First-principles data

zinc-blende SeZn | PBEsol | harmonic mean of the directional hole effective masses 0.218 m₀ [measured: hole mass 0.6 m_e (density-of-states)]
Cr2Co2AlGa in Aem2, 2 + 2 superlattice | MACE-MPA-0 (machine-learned potential) | Hill-averaged shear modulus GH 67.53 GPa | Hill-averaged Young's modulus 173.8 GPa | Poisson's ratio from the Hill-averaged bulk and shear moduli 0.287 | polycrystalline longitudinal elastic wave velocity vl 5.490 km/s | polycrystalline transverse sound velocity 3.000 km/s | elastic Debye temperature θD 438.1 K
Ru3Co2Cu in P3m1 | PBEsol | E_form 0.1 eV per atom
monoclinic Ge2Pt2SeTe in P2_1, 2 + 2 superlattice | r2SCAN (remark: doubtful: the gap is so narrow that the bands may be inverted) | harmonic mean of the directional hole effective masses 0.216 m₀
cubic SiZn2 in Fm-3m | OFR2 | E_form 0.1 eV per atom
monoclinic CuPdSe2Te2 in P2/m, 1 + 1 superlattice | optB88-vdW (remark: doubtful: it includes the strain energy of another functional's geometry) | E_form -0.1 eV per atom
tetragonal Ca2CdGa6Li in P-4m2, 1 + 1 superlattice | PET-MAD-S 1.6 (machine-learned potential) | Hill-averaged shear modulus GH 34.06 GPa | Hill-averaged Young's modulus 84.09 GPa | Poisson's ratio from the Hill-averaged bulk and shear moduli 0.234 | polycrystalline longitudinal elastic wave velocity vl 4.386 km/s | polycrystalline transverse sound velocity 2.583 km/s | elastic Debye temperature θD 313.4 K
tetragonal Au3GaSe4 in I-42m | PET-OMat-S (machine-learned potential) | E_form -0.1 eV per atom